At the DFT (r2SCAN) level, a (11-20) slab of BaSr2Cu (thickness ≈ 9 Å, indices referred to the ordered cell, Eu substituted for the outermost Ba) shows a work function of 2.76 eV.

According to DFT (PBEsol), Sn2BiSbS5 (Cm) has a formation energy of -0.36 eV/atom.

At the DFT (r2SCAN) level, PtAu2 (I4/mmm) shows a lattice constant a of 2.864 Å and a lattice constant c of 12.22 Å.

At the WC level, a (001)-oriented surface of tetragonal PdF2 (film thickness 5.2 Å) shows a density of states within about 0.2 eV of the Fermi level of 0.944 states/eV per atom.

At the DFT (PBEsol) level, Ge substituting for V in VCo3 (Pm-3m) (1 in 8) shows a substitution energy of 0.27 eV.

According to N12, ordered Sr0.8Ca0.2Te (I4/mmm) (remark: doubtful) has an electron effective mass of 0.35 m_e.

According to r2SCAN+SOC, Sc8Sn2Se3S3 (C2/m) has a density of states within about 0.4 eV of the Fermi level of 0.446 states/eV per atom.

At the DD-PBE0 level, Sb substituting for S in Al2SSe2 (I41md) (1 in 6) shows a computed gap between filled and empty levels of 2.081 eV, a net spin moment of the cell of 1 μB and a largest spin moment on one atom of 0.518 μB.

According to DFT (r2SCAN), Re replacing Si in Zr2Si (I4/mcm) (25% Re doping) has a lattice constant a of 6.637 Å, a lattice constant c of 5.348 Å, a mean distance from the doped site to its 10 nearest neighbours of 2.802 Å and a change in volume per atom of 1.185 %.

According to r2SCAN+SOC, neutral H in an interstitial position in Hf4NbN4 (I4/m) (36-atom simulation cell) has a density of states within about 0.4 eV of the Fermi level of 0.273 states/eV per atom.

According to hybrid DFT (HSE06), PtTa2Te2Se4 (C2/m) has a computed band gap of 0.00 eV.

At the DFT (r2SCAN) level, Co2CuAl4 (I4/mmm) shows a density of states within about 0.2 eV of the Fermi level of 0.647 states/eV per atom.

According to r2SCAN+rVV10, Pb replacing Sn in SnSbAs2 (R3m) (1 of 7 replaced) has a density of states within about 0.4 eV of the Fermi level of 0.394 states/eV per atom.

At the DFT (PBEsol) level, a (001) slab of Mg2Pd2Ga3 (thickness ≈ 12 Å, indices referred to the ordered cell, In substituted for the outermost Ga) shows a density of states within about 0.2 eV of the Fermi level of 0.471 states/eV per atom.

At the r2SCAN+rVV10 level, NbRh8 (I4/mmm) shows a density of states within about 0.2 eV of the Fermi level of 1.036 states/eV per atom.

According to DFT (r2SCAN), Y2Ir3PtSi4 (P-4m2) has a density of states within about 0.4 eV of the Fermi level of 0.412 states/eV per atom.

At the DFT (LDA) level, a free-standing 2D crystal of ScI3 shows an ionization potential of 6.50 eV.

According to SevenNet-l3i5 (machine-learned potential), Sn replacing Pb in Ti6Pb2O (P-3m1) (1 of 6 replaced) has a substitution energy of -1.03 eV.

At the DFT (r2SCAN) level, Mg6Si2SO (C2/m) shows a mean distance from O to its 6 nearest neighbours of 2.166 Å and a mean distance from S to its 6 nearest neighbours of 2.495 Å.

At the DD-r2SCANH level, Sr replacing Mg in MgVI4 (R-3m) (1 of 4 replaced) shows a computed widest gap near the Fermi level of 4.397 eV, a computed gap between filled and empty levels of 4.397 eV, a net spin moment of the cell of 12 μB and a largest spin moment on one atom of 2.716 μB.

At the r2SCAN+D3(BJ) level, P replacing S (next to 1 Pd and 2 Sn) in PdSnS4 (C2/m) (1 of 36 replaced) (remark: doubtful: the moment doesn't fit the electron count, so bands are partly filled on this k-mesh) shows a net spin moment of the cell of 0.750 μB and a largest spin moment on one atom of 0.263 μB.

According to vdW-DF, a neutral Zn-on-Pt antisite (4-fold site) in Ba2Pt3PdZn4 (P-4m2) (30-atom cell, from the pure elements) (remark: doubtful: it includes the strain energy of another functional's geometry) has a formation energy of 1.29 eV.

According to OFR2, AgAl3 (Pmmn) has a volume of 16.0 Å³/atom.

According to DFT (PBEsol), ErAuSn (P63mc) has a formation energy of -0.86 eV/atom.